First-principles data

crystal  space group  functional  result
MgScZr2N  P4/mmm  r2SCAN meta-GGA  crystallographic density D_x 4.816 g/cc; average nearest-neighbor distance 2.437 Å; lattice constant a 4.521 Å; lattice parameter c 4.482 Å; avg. NN distance at the Zr site (2 neighbors) 2.261 Å
ordered NaMg0.5Cd0.5As  P-4m2  r2SCAN meta-GGA  crystallographic density D_x 3.996 g/cc; average nearest-neighbor distance 2.815 Å; lattice constant a 4.376 Å; lattice parameter c 7.216 Å; avg. NN distance at the Na site (13 neighbors) 3.408 Å